First-principles data

formula; symmetry; system; theory; remark; result
methylated amorphous SiO2 with 2.8 Si-CH3/nm² and 1.4 OH/nm² (model of SiOCH); -; reaction O-H* + Ru(EtCp)(dmpd) → O-Ru(dmpd)* + EtCpH (Ru(EtCp)(dmpd) = (2,4-dimethylpentadienyl)(ethylcyclopentadienyl)ruthenium), 1.45 nm² cell; ωB97M-V//r2SCAN+rVV10; "not checked against measurements; one patch of a glass that a learned potential made; the slab may have a lower form"; "reaction energy from the separated reactants to the adsorbed products 0.49 eV; ΔEr for non-interacting reactants going to non-interacting products 1.97 eV; energy of desorption of the volatile product 1.48 eV"
MoSi2; -; (2 1 -1) free surface, C11b structure, unreconstructed, vicinal to (110), lowest-energy edge termination in PBEsol at midway chemical potentials, whose least coordinated atom is Si with 5 neighbours, stoichiometric; PBEsol; not checked against measurements; work function Φ 4.5 eV
gas-phase reaction Zr(N(CH3)2)4 → ZrH(N(CH3)2)3 + CH3NCH2; -; -; ωB97M-V//PBE0-D3(BJ); not checked against measurements; reaction enthalpy ΔrH at T = 298 K 184.4 kJ mol⁻¹
indium gallium oxide (amorphous, 2 In per 1 Ga); -; "O atom (neighbours Ga at 1.88 Å (which has 5 O), In at 2.05 Å (6 O), In at 2.18 Å (6 O); 2.75 Å from the defect) at interstitial H (charge -1; as H on metal; nearest metals Ga at 1.5 Å, Ga at 2.6 Å, Ga at 2.9 Å, In at 2.9 Å and In at 3.3 Å)"; r2SCAN ΔSCF; "not checked against measurements; a learned potential made the glass; usually not the lowest form at this charge; includes a lasting rearrangement of the glass; without the cell's charged background, about 0.2 eV higher per unit of positive charge"; oxygen 1s core-level binding energy minus its mean value in the film without defects -0.86 eV
bare Ru(0001) slab; -; "Cr atom (in C4CrO4; bonded to 4 C, and to 3 Ru of the surface) of reacted Cr(CO)6 (split into C4CrO4 (on Ru) and 2 × CO (on Ru)), coverage 0.99 per nm²"; r2SCAN on r2SCAN+rVV10 geometries; other products may be lower; "ground-state Bader charge of Cr 1.14 e; Bader charge on Cr in the core-hole state, including the charge of the hole 0.84 e; screening electrons gained by the adsorbate with the core hole (Bader count, which overstates charge transfer) 1.03"
GaP; F-43m, No. 216; intrinsic stacking fault (ISF) on (111), under 2% compressive biaxial strain in the plane; HSE06 on r2SCAN geometries; -; electron potential energy discontinuity at the fault, positive if higher on the cation-face side -0.010 eV
B-Ta2O5; -; antimony substituting for tantalum; r2SCAN with HSE06 band edges; -; "zero-phonon line for hole capture in charge state -2 3.41 eV; relaxation energy E_rel (hole capture, initial charge -2) 1.00 eV; mean phonon energy of the q → q + 1 hole-capture transition with q = -2 72 meV; lower limit of the Huang-Rhys parameter for hole capture at q = -2 13.9; classical hole capture barrier (q = -2) 1.44 eV; emission bandwidth at room temperature for hole capture by a center of charge -2 0.67 eV"
rutile-type TiO2 with 2 substitutional Y on the Ti sublattice and 1 vacancy on the O sublattice per 8-formula-unit cell; -; lowest arrangement found, (101) film clamped to the lattice of IrO2, space group P1, the ideal rutile cell's axes, single domain at 0 K and fixed strain; r2SCAN+rVV10 with PBEsol's Born charges and ε∞; "this method missed its lab check; the rutile cell is partly reconstructed; the cell is polar, so this may be a frozen ferroelectric's response; undoped rutile TiO2 comes out much too soft"; "out-of-plane εr between E = −1 and +1 MV/cm 45.7; electric-field-induced polarisation at 1 MV/cm along the stiffer of the two film-normal directions 3.90 μC/cm2; out-of-plane Wst at 1 MV/cm (stiffer field polarity) 1.94 J/cm³"
Zr5CSb3; P6_3/mcm, No. 193; r2SCAN structure; PBEsol; -; "areal ballistic conductance for transport normal to the (0001) plane 0.406 ×10¹⁵ S/m²; areal ballistic conductance for transport normal to the (10-10) plane 0.251 ×10¹⁵ S/m²; areal ballistic conductance for transport normal to the (11-20) plane 0.254 ×10¹⁵ S/m²; areal ballistic conductance for transport normal to the (10-11) plane 0.358 ×10¹⁵ S/m²"
gaseous Ta(O)Me; -; name: methyloxotantalum; r2SCAN-D4//ωB97X-D3(BJ); -; singlet–triplet electronic energy gap (ET − ES) 0.06 eV
amorphous InGaZnO4 of low density (4.75 g/cm³); -; "O atom (bonded to 1 In and 2 Ga; 3.19 Å from the defect) at an O vacancy holding one H (charge +1; as H on metal; the missing O was bonded to 1 Ga and 3 Zn; nearest metals Ga at 1.7 Å, Zn at 2.0 Å, Zn at 2.3 Å, Zn at 2.6 Å and Ga at 3.8 Å)"; LAK on r2SCAN geometries; "such values missed their lab check; a learned potential made the glass"; ¹⁷O quadrupole coupling C_Q (eQV_zz/h) 3.95 MHz
beta-Si3N4; P6_3/m, No. 176; carbon–vacancy complex (C_Si–V_N), charge -2, spin 1/2, on the N site with 3 Si at a mean 1.74 Å, about C1 symmetry, nucleus: N with 1 C at 1.45 Å and 2 Si at 1.72 to 1.75 Å, 1.45 Å from the atom with the most spin; HSE06; -; "nitrogen-14 hyperfine interaction tensor eigenvalue closest to zero -0.44 MHz; ¹⁴N HFC principal value Aii (second largest in magnitude) -1.07 MHz; A(¹⁴N) principal value (largest in magnitude) 3.56 MHz; part of the ¹⁴N hyperfine constant a_iso due to core-electron spin polarization -0.40 MHz"
the aqueous cleavage of the Sn-O bond of Sn(OH)3-OSn(OH)3 (a cluster model of SnO2) by oxalic acid; -; 3 further explicit waters, etchant at 1 mol/L, a path on which the metal first binds the new group; ωB97M-V/C-PCM//B3LYP-D4; "this method missed its lab check; the change with temperature is unreliable; rough, as its top isn't a saddle; the metal has fewer neighbors than in many solids, so may react far more easily than its film; the metal may hold too few waters; ωB97M-V's barriers on metals are below measured ones; forms with a further bridge, which can be much lower, were left out"; log₁₀(k_TST/s⁻¹) per bond (80 °C, [etchant] = 1 M) 5.2
gas-phase reaction Zn(C2H5)Cl → ZnHCl + C2H4; -; -; transition-state theory on PBE0-D3(BJ) with Lindemann falloff; the same calculation in ωB97M-V missed its lab check on main-group rates; log10 k (s⁻¹) at 300 °C in 100 Pa N2 -6.9
aqueous cleavage of the Si-Si bond of Si(OH)-Si across the dimer of a nine-atom cage cut from Si(100) and capped with H (a cluster model of silicon) by water; -; 3 further explicit waters, in pure water, direct path with no adduct; PBE0-D3(BJ)/SMD//B3LYP-D4; "this method missed its lab check; the change with temperature is unreliable; a lower path may exist"; "log10 of the reaction rate per bond in 1/s from the Eyring equation for pure water at 80 °C 0.8; log10 of the reaction rate per bond in 1/s from the Eyring equation for pure water at 160 °C 1.4"
transition state of the gas-phase oxidative addition Ru(C2H5)Cp(CO) + CH3CH2I → Ru(C2H5)2CpI(CO); -; singlet path; ωB97X-D3(BJ); -; "interatomic distance R(C-I) of the cleaving bond 2.48 angstrom; MBO(C–I) for the breaking bond 0.61; incipient Ru–C bond distance 2.71 angstrom; forming-bond Ru-C Mayer BO 0.30; incipient Ru–I bond distance 2.69 angstrom; forming-bond Ru-I Mayer BO 0.67"
gaseous AsOBr2; -; name: dibromooxoarsenic; binary-encounter-Bethe (BEB) theory on Hartree-Fock orbitals with an ωB97M-V threshold; "not checked against measurements; its ionization threshold is unsure"; "Maxwellian electron-impact ionization rate coefficient at Te = 2 eV 2.5e-16 m³/s; Maxwellian electron-impact ionization rate coefficient at Te = 3 eV 2.3e-15 m³/s; Maxwellian electron-impact ionization rate coefficient at Te = 5 eV 1.6e-14 m³/s; Maxwellian electron-impact ionization rate coefficient at Te = 10 eV 8.4e-14 m³/s"
gas-phase reaction TaF2 → TaF + F; -; -; PBE0-D3(BJ); "a ground state's spin is unsure; spin-orbit coupling is treated only roughly"; "bond dissociation energy at 298 K (as an enthalpy) 658.5 kJ mol⁻¹; reaction entropy at 298 K and 1 bar 104 J/(mol K)"
antifluorite Rh2P; -; -; r2SCAN + spin-orbit coupling; not checked against measurements; product of bulk resistivity and electron mean free path, ρ₀λ, for constant mean free path 9.64 ×10⁻¹⁶ Ω m²
amorphous SiO2 with one OH group per six Si atoms (Si36O75H6 model); -; reaction Si-O + H2O → Si-OH + H-O of one molecule with one Si-O bond, at one 1.64 Å bond picked for a low transition state, with the attacked Si bonded to 4 O, and the leaving O to 2 Si at an angle of 120° to the bond, with the molecule beside it, before it reacts; r2SCAN+rVV10; the glass is a bond-switching model; "distance between the attacked Si and the leaving O 1.65 angstrom; Si(attacked)–O(molecule) distance 4.66 angstrom; separation of the migrating hydrogen from the molecule-derived oxygen 0.97 angstrom; O(leaving)–H(transferred) distance 3.33 angstrom"
Si32C16O48H32 model of organosilicate glass (SiCOH) in which one bridge in four is CH2; -; one CH4 molecule; PBE0-D3(BJ) on r2SCAN+rVV10 geometries; "not checked against measurements; the glass is a bond-switching model"; median lowest-site insertion energy E_ins (5 cells, free-gas reference, negative = bound) -0.33 eV
InMgY; P-62m, No. 189; r2SCAN structure; r²SCAN; -; "product of bulk resistivity and electron mean free path for current along a, with constant mean free path 134 ×10⁻¹⁶ Ω m²; c-axis ρ₀λ figure of merit in the constant-mean-free-path approximation 48.6 ×10⁻¹⁶ Ω m²; ρ×λ figure of merit (constant mean free path, from the isotropic average of the conductivity tensor) 84.6 ×10⁻¹⁶ Ω m²"
amorphous In-Ga oxide (In:Ga = 3:1); -; "O atom (bonded to 3 In; 2.85 Å from the defect) at interstitial H (charge +1; as a hydroxyl; nearest metals Ga at 2.4 Å, In at 2.5 Å, Ga at 2.5 Å, In at 2.5 Å and In at 2.6 Å)"; LAK on r2SCAN geometries; "such values missed their lab check; a learned potential made the glass; the structure isn't a minimum in HSE06"; ¹⁷O quadrupole coupling C_Q (eQV_zz/h) 5.74 MHz
the gas-phase ion-pair formation e⁻ + IrCl2(OH) → IrCl(OH)⁺ + Cl⁻ + e⁻; -; -; CCSD(T)//ωB97X-D3(BJ); "not checked against measurements; a ground state's spin is unsure"; thermochemical threshold at 0 K 8.56 eV
cyclo[CH2CH2CH2CHCH]* to cyclo[CH2CH2CHCHCH]* + H* over Si-terminated C54-TiSi2(111); -; -; optB88-vdW//rev-vdW-DF2; the same calculation in rev-vdW-DF2 missed its lab check; "forward barrier Ea,fwd, referenced to the adsorbed reactant 1.05 eV; saddle-point energy with respect to the gaseous reactant 0.29 eV"
Si; -; gold–tellurium complex (Au_Si–Te_Si), net spin 1 μB at charge 0 and 0 μB at charge -1; HSE06; such energies were too low in their lab check; "classical (Franck-Condon) emission energy for radiative electron capture at charge 0 0.08 eV; vertical electron photoionization energy of the defect in charge state -1 0.37 eV; vertical emission energy for recombination of a valence band hole with the defect in charge state -1 0.77 eV; Franck-Condon photoionization energy for hole release from charge 0 1.06 eV"
ferroelectric orthorhombic (Pca2_1) Hf0.5Zr0.5O2 with 1.56% uncompensated oxygen vacancies (per O site); -; (001) film at -2% biaxial strain, one quasi-random Hf16Zr16O63 cell, uniform polarization reversal through the tetragonal structure; r2SCAN+rVV10; "this method missed its lab check; real films switch at far lower fields"; "intrinsic Ec from the steepest slope of the path (forward) 15.2 MV/cm; intrinsic Ec from the steepest slope of the path (backward) 15.0 MV/cm"
(0001)-oriented wurtzite GaN between short-circuited carbon-terminated TiC(111) electrodes; -; 8 cation planes thick, rock-salt TiC strained to fit the film, single domain; HSE06 band edges on the r2SCAN+rVV10 line-up; "this method missed its lab check; an interface reacted; a band edge is near the Fermi level in r2SCAN+rVV10, so carriers may spill into the film; in GaN, electron barriers came out too high and hole barriers too low"; "EC − EF at the interface that the polarisation points away from 0.66 eV; Φn (P pointing toward the interface) 2.31 eV; hole Schottky barrier height with polarization pointing away from the interface 2.56 eV; hole SBH at the interface on the head side of the polarization vector 0.90 eV"
gas-phase reaction Ga(NEtMe)3 + HF → GaF(NEtMe)2 + HNEtMe; -; -; transition-state theory on PBE0-D3(BJ); "not checked against measurements; the reactants first form a complex; the barrier from the reactants' complex may be much higher"; "log10(k′/s⁻¹), with k′ the pseudo-first-order rate constant at 100 Pa co-reactant and 300 °C 6.7; log10(k′/s⁻¹), with k′ the pseudo-first-order rate constant at 100 Pa co-reactant and 400 °C 6.0"
the aqueous cleavage of the Si-O bond of Si(OSiH3)2(SiH3)-OSiH3 (a cluster model of silicon's native oxide) by acid hydrolysis with H3O⁺; -; 3 further explicit waters, etchant at 1 mol/L, an alternative to the lowest path found, direct path with no adduct; LC-ωPBE-D3(BJ)/SMD//B3LYP-D4; "this method missed its lab check; probably too high, as the hydronium must stay beside the bond"; Gibbs free energy barrier at 25 °C (largest rise from the reactants or any preceding minimum) 100.3 kJ mol⁻¹
Ag; Fm-3m, No. 225; suspended (111)-oriented film, 0.71 nm in thickness,, 3 atomic layers, 300 K, current along [10-1]; r²SCAN; not checked against measurements; "width-normalised Sharvin conductance GSh/W 8.76 G₀/nm; ballistic conductance per unit cross-sectional area 0.955 ×10¹⁵ S/m²; conductance per unit cross section relative to bulk in the ballistic limit 1.05; conductivity normalised by its bulk value at the same constant τ 1.03"
tetragonal (P42/nmc) phase of ZrO2 doped with Sc on 6.25% of cation sites, with 1.56% of the O sites vacant for charge compensation; -; clamped to the polar phase's (111) plane at -3% biaxial strain, in its own lowest orientation, one quasi-random Zr30Sc2O63 cell; HSE06 on r2SCAN+rVV10 geometries; "not checked against measurements; the tetragonal cell is distorted, and is tetragonal only on average"; "HOMO offset relative to the polar Pca2_1 film, with levels aligned at the anions -0.09 eV; conduction-band-minimum shift from the polar Pca21 film's value, anion-aligned 0.45 eV"